DFT results

| Formula | Symmetry | Functional | Result |
|---|---|---|---|
| Cu2SiTe3 | Cc, monoclinic | the RPA on the volume (on r2SCAN's orbitals) | volume by the RPA 25.78 Å³ per atom |
| NbFe3Ni12 | P4/mmm, tetragonal | r2SCAN with spin-orbit coupling in second variation | orbital moment of the most magnetic atom in r2SCAN 0.046 μB |
| NiFeS4 | P2_1/c, monoclinic | r2SCAN | calculated least direct gap 0.89 eV |
| CuGaSeS | I2_12_12_1, orthorhombic | r2SCAN+rVV10 | formation energy -0.63 eV per atom |